Computed values

Nd-substituted polar orthorhombic HfO2 with Nd on 12.5% of cation sites and 3.12% of the O sites vacant to compensate it, zero pressure, one Hf28Nd4O62 SQS
functional: r2SCAN
remark: the polar phase is strongly distorted
mean static permittivity (at fixed strain): 25.0
static permittivity along the long axis a (at fixed strain): 20.9
static permittivity along b (at fixed strain): 26.6
static permittivity along the polar axis c (at fixed strain): 27.5

Cu native-oxide surrogate, Cu2O(100) with 5.6 bridging OH per square nanometer, tricarbonyl(trimethylenemethane)ruthenium adsorbed on a full inhibitor layer of aniline (bound by aniline + OH* → C6H6N* + H2O; 4.2 per nm²), lateral cell area: 1.43 nm²
functional: r²SCAN+rVV10
remark: not checked against measurements
molecular adsorption energy (negative if bound): -0.52 eV

Re (rhenium) in P63/mmc, (0001) I2 intrinsic stacking fault, 3% out-of-plane tensile strain, with work against the resulting constant stress counted in the energy
functional: PBEsol on r²SCAN geometries
remark: not checked against measurements
fault energy: 196 mJ/m²

gas-phase reaction e + (AlI3)2 → AlI3 + AlI3⁻ (dissociative attachment)
functional: r²SCAN-D4//ωB97X-D3(BJ)
remark: not checked against measurements
thermochemical threshold energy at 0 K: -0.88 eV

SiH2(CH3)2* on Cu(111)
functional: optB88-vdW//rev-vdW-DF2
remark: the same calculation in rev-vdW-DF2 missed its lab check on binding energies
harmonic free energy of adsorption at 10 Pa (200 °C): 0.70 eV
harmonic free energy of adsorption at 10 Pa (300 °C): 0.93 eV
harmonic free energy of adsorption at 10 Pa (400 °C): 1.16 eV

Σ15 (5-12)[11-2] symmetric tilt grain boundary in L12 Al3Sc
functional: RPBE
remark: not checked against measurements
work of separation: 1.81 J/m²

a-Al2O3 (7.2 OH/nm²), isopropoxodimethylaluminium adsorbed on a full inhibitor layer of (dimethylamino)trimethylsilane (bound by SiMe3(NMe2) + H* → SiC3H9* + C2H7N; 2.7 per nm²), less one molecule per cell,, lateral cell area: 1.11 nm²
functional: transition-state theory on rev-vdW-DF2//r²SCAN+rVV10
remark: not checked against measurements; one patch of a glass that a learned potential made; the slab has a lower form; with estimated vibrations
Arrhenius activation energy of molecular desorption (250 °C): 1.98 eV
log10 of the rate constant of molecular desorption in s⁻¹ (150 °C): -3.0
log10 of the rate constant of molecular desorption in s⁻¹ (250 °C): 1.5
log10 of the rate constant of molecular desorption in s⁻¹ (350 °C): 4.6

amorphous oxide of Ga and Zn in the atomic ratio 5:1, O atom (bonded to 2 Ga and 1 Zn at 1.85 to 2.02 Å), quenched structure 1, no defects
functional: LAK on r²SCAN geometries
remark: such values missed their lab check; a learned potential made the glass
quadrupole coupling C_Q of ¹⁷O: 5.61 MHz

V_O near the a-HfO2/a-In3GaZn2O8 interface, 6.4 Å into the amorphous In3GaZn2O8 from interface 1, total charge +1, reaction: H in the O vacancy → the vacancy + H on a nearby anion
functional: r2SCAN
remark: one path at one site in one model; only H's modes are counted; not checked against measurements
zero-point correction to the forward barrier (with hydrogen): -0.059 eV
zero-point correction to the forward barrier (with deuterium): -0.042 eV
zero-point correction to the reverse barrier (with hydrogen): -0.156 eV
zero-point correction to the reverse barrier (with deuterium): -0.110 eV
zero-point correction to the reaction energy (with hydrogen): 0.097 eV
zero-point correction to the reaction energy (with deuterium): 0.068 eV

gadolinium-doped wurtzite AlN (16.7% of cation sites), (0001) growth plane, -1% biaxial strain, disorder represented by a single quasi-random Al40Gd8N48 supercell
functional: PBEsol
remark: the same calculation in HSE06 missed its lab check; 4f levels left out
calculated band gap (counting any defect levels): 3.13 eV

CH3CC(ads) on Ti5Si3(0001) with Si/Ti termination
functional: rev-vdW-DF2
remark: the program warned about an electronic state
net Bader charge on the adsorbate: -1.88 e
work function change on adsorption (one adsorbate per 1.44 nm²): -0.08 eV
highest harmonic wavenumber of the adsorbate: 2995 cm-1

gaseous MoO2Et⁺, cation of: ethyldioxomolybdenum
functional: ωB97M-V//ωB97X-D3(BJ)
ground-state spin multiplicity: 1

H-passivated Si(001)-(2×1), reaction SiH2(g) + H* → SiH3* (insertion in a surface bond) at a surface Ge atom next to Si, 2.36 nm² slab cell
functional: rev-vdW-DF2//r²SCAN+rVV10
remark: not checked against measurements; a structure isn't fully relaxed
reaction energy (from the separated reactants to the product): -2.87 eV

c-boron nitride, Mg in an interstitial position, q = +2, n_def = 1 × 10²⁰ cm⁻³, no scattering by free carriers
functional: r²SCAN + T-matrix and Boltzmann transport
remark: this method missed its lab check on dopants that give free carriers; the defect's scattering is probably a little low
lattice thermal conductivity at 300 K (with only the defect's force-constant change, as if it had no mass): 322 W/(m K)

Si in place of Al paired with C in place of N at the 180° domain wall on (21-30) in wurtzite AlN, an IDB* with a kink every 2½ cells, whose step moves those kinks, charge 0, defect at (0.333, 0.667, 0) and (-0.333, 0.333, 0) of the non-polar parent's cell, one defect per 82 Å² of wall
functional: PBEsol on r²SCAN+rVV10 geometries
remark: not checked against measurements
highest overall climb for the wall to pass the defect (easier direction): 1.360 eV
highest overall climb for the wall to pass the defect (harder direction): 1.430 eV
barrier for the same area of wall without the defect: 0.940 eV

2H-MoS2 in P63/mmc, interstitial Cr
functional: r²SCAN+rVV10 with HSE06 band edges
remark: a lower state may be missing; less sure for a partly filled d or f shell; a charge may not be stable
transition level above valence band (+2/+1): 0.20 eV
transition level below conduction band (+2/+1): 1.28 eV

hydroxylated bixbyite In2O3(111), with 3.4 bridging OH per nm², after replacing 0.6 OH per nm² by F, reaction OH(surface) + 1/2 F2(g) → F(surface) + 1/2 O2(g) + 1/2 H2(g), 1.78 nm² cell
functional: HSE06//r²SCAN+rVV10
remark: not checked against measurements
mean reaction energy (from zero up to this coverage): -0.73 eV

dissociative ionization of gas-phase IrO2Cl2 by electron impact to give IrOCl2⁺ + O + 2e⁻
functional: PBE0-D3(BJ)//ωB97X-D3(BJ)
remark: not checked against measurements
thermochemical threshold energy at 0 K: 12.77 eV

Pt2Si (diplatinum silicide) in I4/mmm, Pt interstitial
functional: r²SCAN + transition-state theory with r²SCAN vibrations
remark: this method missed its lab check on diffusion in compounds
log10 of the defect's own diffusion coefficient in cm²/s at 300 °C (in the basal plane): -9.7

gas-phase dissociative ionization e⁻ + c-C4H7F → C4H6F (SMILES F[C]1CCC1) + H⁺ + 2 e⁻, parent molecule: fluorocyclobutane
functional: r²SCAN-D4//ωB97X-D3(BJ)
thermochemical threshold energy at 0 K: 17.57 eV

Al2O3 on In0.5Ga0.5As(001) (As-term.), In atom (bonded to 1 O at 2.25 Å and 3 As at 2.59 to 2.65 Å; bonded to the added O; 5.5 Å into the In0.5Ga0.5As from the interface) at O on As's site with added H (charge 0; 4.4 Å into the In0.5Ga0.5As from the interface) in a stack
functional: r²SCAN ΔSCF on HSE06 geometries
remark: atoms' shifts narrowly missed their lab check; one small model of the interface; the alloy is an ordered stand-in
core-level In 3d binding-energy shift (relative to the mean line inside the In0.5Ga0.5As without the defect): 0.34 eV

t-phase (P42/nmc) ZrO2 with Al and Gd dopants on 6.25% and 6.25% of the cation sites and compensating vacancies on 3.12% of the O sublattice, zero pressure, one Zr28Al2Gd2O62 SQS
functional: r²SCAN+rVV10
mean Bader charge of Al: 2.58 e
mean Bader charge of Zr: 2.69 e
mean Bader charge of Gd: 2.23 e
mean Bader charge of O: -1.37 e

NbAs in I41md, free-standing 1.77 nm thick (001) film, 12 atomic layers, unlike faces with the top one Nb-terminated, with 8.3 N atoms/nm² adsorbed in an ordered layer on the top face, 300 K, current along the more conductive in-plane <100> axis
functional: r2SCAN
remark: not checked against measurements
ballistic conductance per width: 6.94 G₀/nm
ballistic conductance per cross-sectional area: 0.304 ×10¹⁵ S/m²
ratio to the bulk's ballistic conductance per area: 6.03
ratio to the bulk's conductivity (at the same constant relaxation time): 4.91

the gas-phase dissociative ionization e⁻ + GeBr2I2 → GeBr2I + I⁺ + 2 e⁻
functional: PBE0-D3(BJ)//ωB97X-D3(BJ)
remark: not checked against measurements
thermochemical threshold energy at 0 K: 12.72 eV

bond scission of adsorbed CH3C(O)2CHC(CH)O that gives CH3C(O)2CHC(C)O* and H* on molybdenum (110)
functional: rev-vdW-DF2
remark: not checked against measurements
reaction energy (each species adsorbed separately): -0.32 eV

gas-phase dissociative ionization e⁻ + GeMe3(iPr) → GeMe3⁺ + iPr + 2 e⁻
functional: B2GP-PLYP-D3(BJ)//ωB97X-D3(BJ)
remark: not checked against measurements
thermochemical threshold energy at 0 K: 9.40 eV

conversion of aqueous [Mn(H2O)6]²⁺ to [Mn(H2PO4)(H2O)5]⁺ by uptake of H2PO4⁻ and loss of H2O, ligand, in any protonation state: phosphate
functional: LC-ωPBE-D3(BJ)/SMD//B3LYP-D4 with no outer waters
remark: the same calculation in ωB97M-V/SMD missed its lab check; the method's mean absolute error on like measurements is 8.8 log units
log10 of the binding constant at 25 °C: 5.4

bare C54-TiSi2(001), MoO2Cl2 adsorbed on a full inhibitor layer of acetylacetone (enol) (bound by Hacac → C5H7O2* + H*; 2.6 per nm²), less one molecule per cell,, 1.57 nm² cell
functional: transition-state theory on rev-vdW-DF2//r²SCAN+rVV10
remark: not checked against measurements; the slab has a lower form; with estimated vibrations
Arrhenius activation energy of molecular desorption (400 °C): 3.91 eV
log10 of the rate constant of molecular desorption in s⁻¹ (250 °C): -18.5
log10 of the rate constant of molecular desorption in s⁻¹ (400 °C): -10.0
log10 of the rate constant of molecular desorption in s⁻¹ (550 °C): -4.7

amorphous SiBCN network in which 8% of the atoms are hydrogen (simulation cell Si28B24N54C8H10), reaction Si-C + HBr → Si-Br + H-C of one molecule with one Si-C bond, in the cleavage product of one 1.93 Å bond selected for a low-lying TS, attacked Si originally coordinated to 3 N and 1 C, departing C to 2 B and 2 Si at 95°, 112° and 129° relative to that bond
functional: r²SCAN+rVV10
remark: the glass is a bond-switching model
distance from the attacked Si to the leaving C: 3.00 Å
distance from the attacked Si to the molecule's Br: 2.27 Å
distance from the molecule's Br to the transferred H: 2.48 Å
distance from the leaving C to the transferred H: 1.10 Å

interstitial hydrogen in amorphous indium zinc oxide (In:Zn = 1:2), 156-atom model no. 7, E_F = E_CBM, chemical potential from ½H2
functional: HISS
remark: a learned potential made the glass; not checked against measurements; corrected for the glass's own relaxation
formation energy at the most stable site (charge +1): -0.95 eV

one added water molecule (whole or as two hydroxyls) in amorphous InGaZnO4 (cooled at 270 K/ps), at a site beside a void where it rests at charge 0 as two hydroxyls, with O bonded to Ga at 1.97 Å, In at 2.31 Å, In at 2.33 Å, and O bonded to Ga at 1.94 Å, In at 2.22 Å, Fermi level at the conduction band minimum, against water vapour
functional: r2SCAN
remark: a learned potential made the glass; not checked against measurements, and a related check on crystals missed; without dispersion; one site in one model
formation energy (charge 0): -1.31 eV

clean Si(001)-2x1, one P in the nearest non-bonded like site of the top layer, reaction Si2H6(g) → Si2H5* + H* (dissociative adsorption) at the two atoms of one dimer (bare Si and bare Si), 2.36 nm² slab cell
functional: transition-state theory on r²SCAN+rVV10
remark: this method missed its lab check on barriers
log10 of the rate constant of crossing the barrier in s⁻¹ (from the adsorbed state, 800 °C): 10.5
log10 of the rate constant of crossing the barrier in s⁻¹ (from the adsorbed state, 1000 °C): 10.7